DFT results

| formula | space group | theory | remark | energy of formation [eV/atom] |
|---|---|---|---|---|
| AgIr7 | P4/mmm | r2SCAN | - | 0.11 |
| Be5STe4 | Imm2 | MS2 | doubtful: it includes the strain energy of another functional's geometry | -0.57 |
| CdPb2S3 | Immm | PET-OMat-S (machine-learned potential) | - | -0.52 |
| HfNi4 | I4/m | MACE-MPA-0 (machine-learned potential) | - | -0.33 |